According to r2SCAN+rVV10, CaEuSnCl6 [P-6, hexagonal] has a volume per atom of 23.6 Å^3/atom.